We ran DFT-HSE06 on negative charge carriers (e⁻) in CN2Nd2O2 in P-3m1, no. 164 and found that its highest power factor over relaxation time (300 K) is 13 ×10¹⁰ W/(m K² s), its highest power factor over relaxation time (600 K) is 31 ×10¹⁰ W/(m K² s) and its highest power factor over relaxation time (900 K) is 44 ×10¹⁰ W/(m K² s).

When LiCaVF6 in P312 (at 300 K) is calculated with r2SCAN+U, the median free path (heat carriers) is 11 nm, the median speed (heat carriers) is 2.8 km/s and the median lifetime (heat carriers) is 3.3 ps.

When As4BeCdSn2 in I-4, no. 82 is calculated with r2SCAN+rVV10, the percent change of axes for 1 percent of volume (a) is 0.35 and the percent change of axes for 1 percent of volume (c) is 0.30.

When AgIn5Se8 in P-42m, no. 111 is calculated with r2SCAN+rVV10, the highest phonon frequency is 239 cm-1, the highest longitudinal phonon frequency at gamma is 237 cm-1, the mean phonon frequency is 131 cm-1, the Debye temperature of the mean phonon frequency is 251 K, the widest phonon gap is 10 cm-1 and the zero point energy is 24.3 meV/atom.

When Ca2Fe2O5 in Pnma, no. 62 is calculated with r2SCAN+U, the nearest neighbours (Fe–O) is 1.85 Å and the nearest neighbours (Ca–O) is 2.32 Å.

We ran r2SCAN+rVV10 on Hg3Rb2Se4 in Ibam, no. 72 and found that its isochoric specific heat at 298 K is 0.202 J/(g K).

We ran DFT-r2SCAN on CdCu2S2Se2Si in C2, no. 5 and found that its powder d is 12.8 pm/V, its largest d with pump and harmonic polarised alike is 21.1 pm/V and its Miller ratio is 0.046 pm/V.

We ran DFT-r2SCAN on α-AlH3 (at 300 K) and found that its lattice thermal conductivity within one 100 nm grain (a) is 42 W/(m K), its lattice thermal conductivity within one 100 nm grain (b) is 42 W/(m K) and its lattice thermal conductivity within one 100 nm grain (c) is 58 W/(m K).

When CaInRh in Pnma, no. 62 is calculated with DFT-r2SCAN, the resistivity rise at 300 K is 0.35 % per K, the resistivity at 77 K is 3.6 μΩ cm, the resistivity of 8nm wire along best of three axes at 300 K is 26 μΩ cm, the current weighted mean free path at 300 K is 9.1 nm, the Drude lifetime at 300 K is 14 fs and the electronic thermal conductivity by Wiedemann Franz at 300 K is 40 W/(m K).

We ran DFT-r2SCAN on Sc3Cu4Si4 in Immm (remark: without LO-TO splitting) and found that its highest zone-center phonon is 414 cm-1.

We ran r2SCAN with spin–orbit coupling on hole carriers in C6H4CdN4S2 in P2_1/m, no. 11 and found that its Seebeck coefficient at 300 K (doping 1e+18 per cm³) is 659 μV/K, its Seebeck coefficient at 300 K (doping 1e+19 per cm³) is 461 μV/K, its Seebeck coefficient at 300 K (doping 1e+20 per cm³) is 269 μV/K and its Seebeck coefficient at 300 K (doping 1e+21 per cm³) is 106 μV/K.

When negative charge carriers (e⁻) in AgP2S6Y in P-31c, no. 163 is calculated with r2SCAN with spin–orbit coupling, the Seebeck coefficient at 600 K (doping 1e+18 per cm³) is -723 μV/K, the Seebeck coefficient at 600 K (doping 1e+19 per cm³) is -524 μV/K, the Seebeck coefficient at 600 K (doping 1e+20 per cm³) is -325 μV/K and the Seebeck coefficient at 600 K (doping 1e+21 per cm³) is -126 μV/K.